Formula & Space group & System & Method & Remark & Result \\
\hline
near-interface oxygen vacancy in a-Y$_2$O$_3$/a-SiO$_2$ & - & at a depth of 0.2 Å in amorphous SiO$_2$ from interface 1, with 2 Si and 1 Y nearest neighbors & HSE06 & one site in one model; this method missed its lab check & Fermi contact coupling of 29Si at the atom carrying the most spin, charge state +1 -224.8 MHz \\
hydroxylated m-HfO$_2$($\bar{1}$11) with terminal and bridging OH coverages of 2.3 and 2.3 nm⁻² & - & Zr atom (in C7H12NOZr; bonded to O, N and 5 C, and to 2 O of the surface) of the adsorbed product of the step O-Zr(C5H5)(NMe2)2* + H2O → O-Zr(C5H5)(NMe2)(OH)* + HNMe2 (earlier: ZrCp(NMe2)3 binds at O-H and loses NMe2 as HNMe2), coverage = 0.76/nm2 & r2SCAN ΔSCF on r2SCAN+rVV10 geometries & its lab check passed, but had no case like this; its calibration, in a metal, may not carry over; the product may have lower forms; less sure for a transition metal in a compound & Zr 3d5/2 binding energy (referenced to the vacuum level of the adsorbate-free surface, calibrated to one measured line) 186.34 eV \\
bixbyite In2O3 & Ia-3 & interstitial H next to interstitial O, net spin 1 μB at charge +2 and 0 μB at charge +1, in a metastable form at charge +2 & HSE06 & the pair isn't bound at some charges; the host also self-traps holes; such energies were too low in their lab check & vertical excitation energy from the VBM to the defect level, initial charge state +2 1.85 eV \\
amorphous LaAlO3 & - & reaction Al-O + CH3OH → Al-OCH3 + H-O of one molecule with one Al-O bond, at one 1.75 Å bond picked as typical, with the attacked Al bonded to 4 O, and the leaving O to 2 Al and 2 La at angles of 85°, 121° and 126° to the bond & rev-vdW-DF2 on r2SCAN+rVV10 geometries & not checked against measurements; a learned potential made the glass; other bonds change too; the search is unsure in glasses with a metal & relative energy ΔE of the reactant complex (free gas + empty glass = 0) 2.54 eV \\
wurtzite AlN & P63mc & C on N's site next to Hf on Al's site, charge +1, spin 1/2, about C3v symmetry, nucleus: Al with 4 N at 1.89 to 1.90 Å, 2.87 Å from the atom with the most spin & DD-PBE0 on HSE06 geometries & the isotropic part lacks core polarization & a$_{iso}$(²⁷Al) 7.42 MHz; ²⁷Al anisotropic hyperfine constant b (A∥ = a + 2b) 0.34 MHz \\
polar Pca2₁ phase of HfO$_2$ with 6.25 cat.% La and compensating vacancies on 1.56% of O sites & - & (001) film, -2% biaxial strain, Hf$_{30}$La$_2$O$_{63}$ SQS cell, homogeneous polarization switching with polar and spacer layers interchanged & r2SCAN+rVV10 & not checked against measurements & ΔE$_{sw}$ (switching barrier) 82.0 meV per formula unit; end-point energy difference of the switching path (final minus initial) at fixed dopant arrangement 42.3 meV per formula unit; half the switched polarization along c 55.0 μC/cm2 \\
SiH$_2$I adsorbed on the Co/Si-terminated (100) surface of CoSi precovered with 3.2 Me-amd per nm² & - & 1.56 nm² cell, Me-amd: N,N'-dimethylacetamidinate & rev-vdW-DF2 & the layer has a lower arrangement that the search missed & net charge of the adsorbed species by Bader analysis -0.32 e; ΔΦ (after minus before adsorption) 0.86 eV; highest harmonic vibrational frequency of the adsorbate 2083 1/cm \\
initially clean m-WO$_3$(001) with an adsorbed HF density of 1.8 × 10¹⁴ cm⁻² & - & surface unit cell of 1.08 nm² & HSE06//r2SCAN+rVV10 & - & vacuum potential energy step change from the unmodified surface, relative to the deep-slab potential 0.12 eV \\
w-Al$_{0.67}$Sc$_{0.33}$N with 2.08% P on the anion sublattice & - & stress-free, single Al$_{32}$Sc$_{16}$PN$_{47}$ special quasirandom structure, collective polarization reversal through the hexagonal-BN-like intermediate & r2SCAN & not checked against measurements & ΔE$_{sw}$ (switching barrier) 126.2 meV per formula unit; end-point energy difference of the switching path (final minus initial) at fixed dopant arrangement 12.1 meV per formula unit; half the switched polarization along c 107.7 μC/cm2 \\
wurtzite Al0.67Sc0.33N with Ca on 8.33% of the cation sites and Ti on 8.33% of the cation sites & - & stress-free, one quasi-random Al24Sc16Ti4Ca4N48 cell, single domain & r2SCAN+rVV10 & not checked against measurements & stiffness tensor element c$_{11}$ 270 GPa; stiffness tensor element c$_{12}$ 152 GPa; stiffness tensor element c$_{13}$ 130 GPa; stiffness tensor element c$_{33}$ 160 GPa; stiffness tensor element c$_{44}$ 97 GPa \\
diamond-cubic germanium & - & Sn at a substitutional site adjacent to Sb at a substitutional site, at the measured lattice, charge +1, atom: Sb with 3 Ge at 2.61 Å and 1 Sn at 2.76 Å, part of the defect & r2SCAN ΔSCF & such values missed their lab check, which had only other elements; one k-point can split like atoms by about 0.3 eV & Sb 3d core-level binding energy shift relative to substitutional Sb on the Ge site in charge state +1 -0.10 eV; initial-state contribution to the Sb 3d core-level shift relative to substitutional Sb on the Ge site in charge state +1 -0.10 eV; final-state contribution to the Sb 3d core-level shift relative to Sb on the Ge site in charge state +1 0.00 eV \\
C54 TiSi$_2$ with Ru substituted on Ti sites at the (113) twin boundary & - & substituting on the most open Ti site, one solute atom per 0.72 nm², with a the shortest axis and c the longest & r2SCAN & not checked against measurements & energy of the segregated solute minus that of the solute on a substitutional site in bulk TiSi$_2$ -0.46 eV \\
H-passivated Si(110) surface with one H per top-layer Si & - & ordered monolayer of the alkyne C12H5F17 (Si-H* + R-C≡CH → Si-CH=CHR*, R = 1H,1H,2H,2H-perfluorodecyl), coverage 3.19 molecules nm⁻², 2 per surface cell & BEEF-vdW on rev-vdW-DF2 geometries & this kind of calculation missed its lab check; such changes were mostly too negative & ΔΦ (vacuum level shift, no band bending) 0.30 eV \\
quartz (silicon dioxide) & P3$_2$21 & C atom occupying an O lattice site adjacent to an As atom occupying a Si lattice site, lowest-energy structure taken separately for each charge & HSE06 & the supercell may bias an open shell's anisotropy; not checked against measurements & ΔE^f (q = 0, hydrostatic, ΔV/V$_0$ = -1.5%) 77 meV; ΔE^f (q = 0, hydrostatic, ΔV/V$_0$ = +1.5%) -68 meV; ΔE$_{form}$ (-2% biaxial strain, (001) plane, q = 0) 305 meV; ΔE$_{form}$ (+2% biaxial strain, (001) plane, q = 0) -246 meV; formation energy at -1% strain under [100] uniaxial stress relative to the unstrained crystal, charge state 0, energetically most favourable orientation 7 meV; formation energy at +1% strain under [100] uniaxial stress relative to the unstrained crystal, charge state 0, energetically most favourable orientation -99 meV \\
pristine ruthenium (0001) substrate & - & F atom (bonded to S; one of 2 alike) of intact adsorbed SF4, coverage = 0.99/nm2 & PBEsol ΔSCF on r2SCAN+rVV10 geometries & not checked against measurements; at best metastable, as a reacted form is lower & ΔE$_B$(F 1s) + Φ(adsorbate-free surface), relative to gaseous SF$_4$ F bonded to S at 1.56 Å -5.33 eV \\
hexagonal Co (cobalt) & P6$_3$/mmc & tensile axis ∥ [2$\bar{1}$$\bar{1}$3], all other σ$_{ij}$ = 0 & PBEsol & - & lowest normal-mode frequency of a small supercell at tensile strain ε = 7.5% (centre-of-mass translations omitted, negative for an unstable mode) 1.92 THz \\
amorphous Si$_2$N$_2$O with surface concentrations [NH$_2$] = 1.7 nm⁻², [OH] = 3.4 nm⁻² and [NH] = 3.4 nm⁻² & - & etch step (*N)(*O)2Si(NH2) + HCl(g) → (*N)(*O)SiCl(NH2) + *OH (HCl breaking the Si-O back bond), attack on the 1.63 Å bond of the Si with pre-reaction bonds to O (1.63, 1.64 Å) and N (1.71, 1.72 Å), in a cell of 1.18 nm² & RPBE//r2SCAN+rVV10 & r2SCAN+rVV10 missed its lab check on barriers; a higher saddle may lie on the way; a proton is already shared or passed in the adsorbed state; its edge-sharing tetrahedra may be unusually reactive; one patch of a glass that a learned potential made; one site of one small amorphous model; the saddle covers only a later part of the step; the surface is metastable, as it has a lower form & ΔE‡ relative to the adsorbed reactants 1.33 eV \\
bond scission in SiF$_2$I* yielding SiF$_2$* + I* on Si-terminated HfSi(210) (axes chosen so that b < c < a) & - & - & harmonic transition-state theory on rev-vdW-DF2 & this method missed its lab check on barriers & log10 k$_{fwd}$ (s⁻¹) at 200 °C 11.8; log10 k$_{fwd}$ (s⁻¹) at 300 °C 12.0; log10 k$_{fwd}$ (s⁻¹) at 400 °C 12.1; log10 of the reverse rate constant in s⁻¹ at 300 °C, per site at unit coverages 12.1 \\
adsorbate-free α-Al$_2$O$_3$(0001) & - & reaction Al* + 3 iPrOH(g) → Al vacancy holding 3 H + Al(OiPr)3(g) at a top Al atom (originally bonded to 3 O), surface unit cell of 1.37 nm² & RPBE//r2SCAN+rVV10 & r2SCAN+rVV10 missed its lab check on which materials etch & overall reaction energy, normalized per atom removed -0.10 eV \\
(CH$_3$)$_3$CNH$_2$* → (CH$_3$)$_3$CNH* + H* reaction on toluene-precovered (1.1 toluene/nm²) Mo(110) & - & 1.75 nm² surface supercell & rev-vdW-DF2 & this method missed its lab check on clean surfaces' barriers; any barrier to entering the layer is left out & E$_{TS}$ − E(gas-phase reactant) -0.57 eV \\
amorphous In-Ga-Zn oxide (In:Ga:Zn = 1:3:6) & - & O atom (bonded to 2 Ga and 1 Zn; 3.90 Å from the defect) at interstitial H (charge -1; as H on metal; nearest metals In at 1.8 Å, Zn at 1.9 Å, Zn at 2.5 Å, Zn at 3.0 Å and Zn at 3.0 Å) & r2SCAN & not checked against measurements; a learned potential made the glass; usually not the lowest form at this charge; without the cell's charged background, about 0.2 eV higher per unit of positive charge; with the core hole its sign may differ & initial-state O 1s binding energy relative to the average for oxygen in the defect-free film -0.21 eV; ΔE$_B$(O 1s, initial state) with respect to the same site in the defect-free cell -0.04 eV \\
gaseous SO2H2 & - & name: dihydridodioxosulfur & G0W0@ωB97X-D3(BJ)//ωB97X-D3(BJ) & - & binding energy of occupied level 1, counted from the highest, with levels of like energy grouped 12.3 eV; binding energy of occupied level 2, counted from the highest, with levels of like energy grouped 12.7 eV; binding energy of occupied level 3, counted from the highest, with levels of like energy grouped 13.3 eV; binding energy of occupied level 4, counted from the highest, with levels of like energy grouped 16.4 eV; binding energy of occupied level 5, counted from the highest, with levels of like energy grouped 17.5 eV; binding energy of occupied level 6, counted from the highest, with levels of like energy grouped 19.2 eV \\
calcium- and hafnium-codoped wurtzite AlN, with 8.33% and 8.33% of cation sites occupied, respectively & - & (0001) film, ε$_{xx}$ = ε$_{yy}$ = 0%, single SQS cell (Al$_{40}$Ca$_4$Hf$_4$N$_{48}$), lowest unconstrained switching pathway found, 48 f.u. switched & r2SCAN+rVV10 & not checked against measurements & ΔE$_{sw}$ (switching barrier) 74.1 meV per formula unit \\
the gas-phase reaction Ru(cyclo[CHCHCHCHN])(EtCp) + Si(OH)3(Si(OH)3) → Ru(cyclo[CHCHCHCHN])(Si(OH)3) + Si(OH)3(cyclo[C(CH2CH3)CHCHCHCH]) & - & second reactant: a molecular model of an oxygen vacancy, which is an Si-Si bond; surface modeled: silica & ωB97X-D3(BJ) & - & singlet TS entropy with respect to the isolated reactants (step 2 of 2, 298 K, 1 bar) -231.3 J/(mol K); zero-point energy contribution to the transition-state enthalpy relative to the separated reactants (singlet pathway, step 2 of 2) 5.3 kJ mol⁻¹ \\